Computed values

r²SCAN run on SrCd5Se6 (C2/m) finished: mean atomic volume = 24 A^3/atom
r²SCAN run on nickel trialuminide (#47), +0.8% biaxial strain parallel to (001) finished: mean atomic volume = 14 A^3/atom
PET-OMat-S (machine-learned potential) run on In₇P₂As₃Sb₂ (#160), uniaxial [0001] strain of +1% finished: mean atomic volume = 31 A^3/atom
SevenNet-l3i5 (machine-learned potential) run on Ti₃Ir₂NiIn₂Si (#38) finished: mean atomic volume = 16 A^3/atom